PBE+D3(BJ) run on Hf2S2Se4Ta [Cm, no. 8], two-dimensional (2D) nanosheet, 1 layer finished: workfunction = 5.00 eV
LDA run on CN2Nb3 [Immm, no. 71], (0 1 0) facet, 8.8 Å film finished: workfunction = 3.83 eV